First-principles data

DFT (r2SCAN) run on CoNiPt2 (No. 10), ε_biax = -1.2% in the (001) plane finished: net magnetic moment = 0.9 μB/atom